Calculated properties

[ωB97X-D3(BJ)] transition state of the gas-phase oxidative addition Mo(EtCp)2 + CH3OH → MoH(CH3O)(EtCp)2, triplet path: O-H distance (breaking bond) = 1.61 Å, O-H Mayer bond order (breaking bond) = 0.17, Mo-O distance (forming bond) = 2.60 Å, Mo-O Mayer bond order (forming bond) = 0.31, Mo-H distance (forming bond) = 1.69 Å, Mo-H Mayer bond order (forming bond) = 0.69
[r2SCAN molecular dynamics] (2×1)-reconstructed Si0.5Ge0.5(100) surface with every dimer atom capped by a single Cl, one impact of a neutral 50 eV Ar atom, incident along the normal, on a line that passes 1.58 Å from Cl 1.9 Å above the top and 1.82 Å from Si 2.5 Å below the top, slab at 0 K, depths below the host's highest atom, negative above it (remark: one trajectory, not a mean): distance from the projectile to its nearest atom (at 27.4 fs) = 2.21 Å, distance from the projectile to its nearest atom (at 32.1 fs) = 2.45 Å, distance from the projectile to its nearest atom (at 61.1 fs) = 1.49 Å, distance from the projectile to its nearest atom (at 168.6 fs) = 2.68 Å, distance from the projectile to its nearest atom (at 336.6 fs) = 2.56 Å, distance from the projectile to its nearest atom (at 543.6 fs) = 3.23 Å
[HISS] 4H-carborundum, S–N complex (S_C–N_i), on the hexagonal site of C, net spin 1 μB at charge 0 and 0 μB at charge -1, in a metastable form at charge -1 (remark: one charge is never the lowest (negative U); such values missed their lab check): vertical photoionization energy (electron release from charge -1) = 0.62 eV, vertical emission energy if radiative (hole capture at charge -1) = 3.06 eV
[r2SCAN+rVV10] NbOI2-type monolayer NbOI2, at +4% strain along the metal-oxygen chain axis with the other axis held, relaxed from a polar start (remark: this method missed its lab check): polar displacement of the metals along the metal-oxygen chain axis = 0.243 Å
[rev-vdW-DF2] rhodium cyclopentadienyl cyclo-CH2CH2CHCHCH2CHCHCH adsorbate on the Rh(100) surface (remark: an adsorbate's ring lies on the surface, and has nearly left its metal): net Bader charge on the adsorbate = -0.28 e, work function change on adsorption (one adsorbate per 1.82 nm²) = -1.07 eV, highest harmonic wavenumber of the adsorbate = 3101 cm-1
[HSE06 ΔSCF on r2SCAN geometries] amorphous-phase Ga2O3, metal with a share of the trapped electrons at interstitial H (charge -1; with two electrons trapped on metals) (remark: not checked against measurements; a learned potential made the glass; some sites may ionize in a larger cell; most sites include a lasting rearrangement of the glass): scatter (1σ) of the core-level Ga 2p binding-energy shift (over 60 sites where that is Ga) = 0.36 eV
[B2GP-PLYP-D3(BJ)//ωB97X-D3(BJ)] gas-phase dissociative electron attachment e⁻ + Ir(iPr-amd)(C2H4) → Ir(C2H4) + iPr-amd⁻, iPr-amd: N,N'-diisopropylacetamidinato (remark: not checked against measurements): thermochemical threshold energy at 0 K = 1.99 eV
[r2SCAN molecular dynamics] initially bare monoclinic HfO2(-111), after adding 5.3 HF per nm², one impact of a neutral 25 eV Ar atom, incident along the normal, on a line that passes 1.68 Å from H 0.8 Å below the top and 1.51 Å from O 1.7 Å below the top, slab at 0 K, depths below the host's highest atom, negative above it (remark: one trajectory, not a mean): distance from the projectile to its nearest atom (at 40.2 fs) = 2.10 Å, distance from the projectile to its nearest atom (at 49.2 fs) = 2.01 Å, distance from the projectile to its nearest atom (at 58.2 fs) = 2.10 Å, distance from the projectile to its nearest atom (at 67.2 fs) = 2.40 Å, distance from the projectile to its nearest atom (at 85.2 fs) = 3.27 Å, distance from the projectile to its nearest atom (at 94.2 fs) = 3.59 Å
[LAK on r2SCAN geometries] GaAlAs2:Zn (P-4m2, [Zn] = 6.8×10²⁰ cm⁻³, 6.25% of Al sites), ordered alloy, periodic array of neutral dopants, at the undoped r2SCAN lattice, no spin-orbit coupling (remark: not checked against measurements): Fermi level below the valence band edge (undoped host with as many holes in jellium) = 0.185 eV
[r2SCAN meta-GGA] interstitial carbon in an amorphous HfO2–amorphous SiO2 dielectric stack between TiN(001) electrodes, O-rich by 1.7 atoms per nm², in the electrode's outer plane at interface 1 (with the amorphous HfO2), 8.6×10¹³ per cm² (remark: one site in one model; includes a wider rearrangement of the stack; only its sign was checked against measurements): shift of the electron barrier (positive if the effective work function rises) = -0.01 eV
[rev-vdW-DF2] loss of one H atom from adsorbed H2O to the Mo(110) surface, leaving OH* and H*, at a N(CH3)2 precoverage of 4.5 per nm², 1.12 nm² cell (remark: this method missed its lab check on clean surfaces' barriers; the layer rearranges into a higher form than its reference, and a lower one may exist; any barrier to entering the layer is left out): energy of the transition state relative to the gas-phase reactant = 0.13 eV
[ωB97M-V/C-PCM//B3LYP-D4] H3O⁺-assisted hydrolysis of SiF3–OSi(OH)3 (a cluster mimicking SiO2) at the Si–O bond in water, 1 further explicit water, etchant at 1 mol/L, associative path (remark: this method missed its lab check; with so few waters the separated reactants lie too high, so the etchant seems too reactive): Gibbs energy of the reactant complex relative to the separated reactants (25 °C) = 28.0 kJ/mol, Gibbs energy of the first transition state relative to the separated reactants (Si-O forms, 25 °C) = 61.0 kJ/mol, Gibbs energy of the first intermediate relative to the separated reactants (adduct, 25 °C) = 60.2 kJ/mol, Gibbs energy of the second transition state relative to the separated reactants (2 H transfers, 25 °C) = 113.5 kJ/mol, Gibbs energy of the second intermediate relative to the separated reactants (adduct, 25 °C) = 77.0 kJ/mol, Gibbs energy of the third transition state relative to the separated reactants (Si-O breaks, 25 °C) = 77.0 kJ/mol
[GGA-PBEsol] CoSi [P213], P on Si's site near Si on Co's site (remark: not checked against measurements; may not be converged with the cell's size): formation energy relative to that of P on Co's site = -0.72 eV
[TASK] an O vacancy with added 2 H near the interface of amorphous SiO2 on monolayer MoS2, 1.8 Å into the amorphous SiO2 from interface 1 (remark: one site in one model; one charge is only metastable; the passivant doesn't stay bonded at the defect; includes a wider rearrangement of the stack; an unsure charge correction; the same calculation in HSE06 missed its lab check): transition level above valence band of monolayer MoS2 (+4/+2) = -0.94 eV, transition level above valence band of monolayer MoS2 (+4/0) = -1.42 eV
[optB88-vdW on rev-vdW-DF2 geometries] bare (100) surface of ZrN, ordered monolayer of the phosphonic acid C18H39O3P (R-PO(OH)2 → RPO3H* + ½ H2, R = octadecyl), 3.18 molecules per nm², 1 per cell (remark: not checked against measurements): reaction energy per molecule (from the uncoated surface and the gas, negative if favourable) = -6.05 eV
[RPBE] 5-atom manganese cluster on oxygen-covered Ru(0001) (1/4 monolayer, hcp hollows, 2×2), lowest form found, unreacted with the surface (remark: the same calculation in r2SCAN+rVV10 missed its lab check; a larger cell may hold a lower, longer shape; rests on an intact structure that is metastable against reacting with the surface; a cluster reacted with the surface in this method): binding energy per atom against isolated adatoms (positive if bound) = 0.29 eV, energy to detach one atom as an isolated adatom = 0.22 eV, binding energy per atom against free atoms (positive if bound) = 2.82 eV, energy to split into adsorbed clusters of 3 and 2 atoms = 0.27 eV
[HSE06 hybrid DFT] interstitial O near the interface of SiO2 on 4H-SiC(1-100), 0.0 Å into the 4H-SiC from interface 2, bonded to 1 C + 1 Si at charge +1, bonded to 2 Si at charge -2 (remark: one site in one model; one charge is only metastable; this method missed its lab check): transition level above valence band of 4H-SiC (+1/0) = -0.11 eV, transition level below conduction band of 4H-SiC (+1/0) = 3.25 eV, transition level above valence band of amorphous SiO2 (+1/0) = 2.39 eV, transition level below conduction band of amorphous SiO2 (+1/0) = 5.09 eV
[LDA on rescaled PBEsol geometries] cobalt metal (Co) [P63/mmc], ledge along [-12-10] characteristic of vicinal planes tilted towards (0001) from the (10-11) face, unreconstructed, terrace ending in a close pair of planes, one layer high, from the vicinal (30-34) surface with terraces 14.5 Å wide, second lowest-energy edge termination in PBEsol, whose least coordinated atom is Co with 7 neighbours (remark: such dipoles came out smaller than the few measured ones): step dipole moment per period (positive if it lowers the work function) = 0.122 D
[DLPNO-CCSD(T)/CBS//B3LYP-D4 plus ωB97M-V/SMD solvation] aqueous-phase reaction between H2O and Hf(NH2)3(NHHf(NH2)3) producing Hf(NH2)4 and Hf(OH)(NH2)3, undissociated molecules at 1 mol/L in pure water, no explicit solvent (remark: checked against only a few measurements): Gibbs energy of reaction at 25 °C = -56.2 kJ/mol
[rev-vdW-DF2//r2SCAN+rVV10] adsorbate-free AlN(10-10), reaction MeOH → OMe* + H* (dissociative adsorption), 0.93 nm² cell (remark: r2SCAN+rVV10 missed its lab check on barriers): activation barrier (from the adsorbed state) = 0.06 eV, transition-state energy (relative to the separated reactants) = -1.41 eV, reverse barrier = 1.49 eV
[r2SCAN meta-GGA] lead zirconate titanate 50/50 (Pb2ZrTiO6) [R3m], Ni replacing Zr (remark: this charge state isn't settled): local moment on the Ni atom (charge -2, in its PAW sphere) = 1.64 μB
[r2SCAN meta-GGA] rhodium monosilicide (RhSi) [Pnma], Zn replacing Rh, rich limits set by the pure elements or spontaneous vacancies, ignoring other compounds (remark: not checked against measurements): solution energy (Rh-rich, Zn from bulk Zn) = 2.06 eV, solution energy (Si-rich, Zn from bulk Zn) = 0.37 eV
[r2SCAN meta-GGA] H interstitial near the HfO2/GaAs(110) interface, 6.2 Å into the GaAs from interface 2, the lower (110) face of GaAs against HfO2, bonded to 1 As + 1 Ga at charge +1, bonded to 1 Ga at charge -1 (remark: one site in one model; one charge is only metastable; its depth differs with its charge; the same calculation in HSE06 missed its lab check): transition level above valence band of GaAs (+1/0) = 0.98 eV
[r2SCAN meta-GGA] gallium zinc oxide (amorphous, 2 Ga per 1 Zn), O atom (bonded to 3 Ga and 1 Zn; 3.75 Å from the defect) at interstitial H (charge -1; as a hydroxyl; nearest metals Ga at 2.4 Å, Zn at 2.5 Å, Zn at 2.6 Å, Zn at 2.6 Å and Ga at 2.7 Å) (remark: such values missed their lab check; a learned potential made the glass; metals trap two of the electrons; includes a lasting rearrangement of the glass): quadrupole coupling C_Q of ¹⁷O = -2.49 MHz, field-gradient asymmetry η = 0.52